First-principles data

* C$_{7}$H$_{11}$NO$_{5}$ (P-1), under uniaxial strain of +2% in the [010] direction: HSE06+D3(BJ) (remark: doubtful) average electron effective mass 6.04 m₀
* Ga6Al2Se5S3 (P3m1), +1.5% biaxial strain in the (0001) plane: HSE06+D3 average electron effective mass 0.63 m₀
* BrCdCl$_{2}$Rb (P4/mmm): EV93 average electron effective mass 0.26 m₀
* α-F$_{2}$Kr, at 2 gigapascals: HSE06+D3 average electron effective mass 0.99 m₀
* Xe (P6$_{3}$/mmc): vdW-DF3-opt2 average electron effective mass 0.37 m₀
* Cl$_{3}$Si (R-3): rev-vdW-DF2 (remark: doubtful) average electron effective mass 1.48 m₀
* 15R-CSi, under uniaxial strain of +0.8% in the [1-100] direction: PBEsol average electron effective mass 0.34 m₀ [observed: unstrained CSi (15R, R3m): electron mass 1 m_e]
* SeZn (P6$_{3}$mc): HSE06 average electron effective mass 0.13 m₀ [observed: SeZn (F-43m): electron mass 0.16 m_e (zone-centre band edge, estimated for 0 K)]
* C$_{3}$H$_{5}$NTe$_{2}$ (P-1): r2SCAN (remark: doubtful) average electron effective mass 1.17 m₀
* C$_{8}$H$_{10}$INO (P-1): r²SCAN+D3(BJ)-ATM average electron effective mass 3.25 m₀
* Al$_{3}$P$_{4}$S$_{12}$ScSe$_{4}$ (P1): HSE06 average electron effective mass 0.83 m₀
* ZnAl3AsTe4 (P1): r2SCAN (remark: doubtful) average electron effective mass 0.37 m₀
* hexagonal O$_{3}$W (P6/mmm), -1% (11-20) biaxial strain: r2SCAN average electron effective mass 0.28 m₀ [observed: unstrained O3W (P21/c): electron mass 0.9 m_e (298 K, approximate value)]
* AlCl5H2 (No. 1): GAM average electron effective mass 0.51 m₀
* MgGeP2 (I-42d): MGGAC average electron effective mass 0.36 m₀
* Co$_{8}$P$_{8}$Se$_{3}$Te$_{5}$ (P1), -1% (001) biaxial strain: PBEsol average electron effective mass 1.50 m₀
* MgBe2Zn2S5 (R3m), -3% biaxial strain in the (10-10) plane, other dimensions held: r2SCAN average electron effective mass 0.42 m₀
* I$_{6}$In$_{2}$KY (R3): r2SCAN (remark: doubtful) average electron effective mass 1.63 m₀
* InMgO$_{6}$ScSi (R3), in the MgAlInSiO$_{6}$ lattice: HSE06 average electron effective mass 0.46 m₀
* TiSiC2 (P63mc): PBEsol average electron effective mass 0.65 m₀
* F$_{2}$Xe (I4/mmm), under uniaxial strain of -1.5% in the [001] direction: mBEEF average electron effective mass 1.49 m₀
* O$_{3}$PbRu (P2$_{1}$/m): LDA average electron effective mass 1.16 m₀
* CN6O (Pnma), +2.25% biaxial strain in the (001) plane: r²SCAN+D3(BJ) (remark: doubtful) average electron effective mass 3.18 m₀
* Li$_{2}$O$_{6}$SeSi (R3), in the Li$_{2}$SiTeO$_{6}$ lattice: HSE06 average electron effective mass 0.70 m₀
* Al$_{2}$As$_{2}$GaP (Imm2), sheared by +6.75% between the [100] and [001] axes: r²SCAN+D4 (remark: doubtful: the differences between the cells may be largely numerical noise or rounding) average electron effective mass 0.33 m₀
* Cd$_{3}$Mg$_{3}$S$_{4}$Se$_{2}$ (P3m1), +3% (0001) biaxial strain: PBEsol average electron effective mass 0.16 m₀
* BrCN (Pmmn): rev-vdW-DF2 average electron effective mass 0.71 m₀
* CsKLiSb (P21/m): PBEsol average electron effective mass 0.18 m₀
* CdCl$_{2}$Ge$_{2}$O$_{2}$ (C2/m): rev-vdW-DF2 average electron effective mass 0.57 m₀
* ferroelectric LiTaO3 (R3c): TASK (remark: doubtful) average electron effective mass 1.04 m₀
* Al$_{4}$BP$_{5}$ (R3m): HSE12 (remark: doubtful) average electron effective mass 0.23 m₀
* Al$_{7}$AsSb$_{6}$ (I-4m2): PBEsol average electron effective mass 0.19 m₀